PBEsol, for the best-conducting or the mean polarisation gives CaPdAs in No. 109 (wavelength: 633, thickness: 10) a lowest plasmon energy for the electric field along the most conductive direction or averaged over directions of 13.69 eV.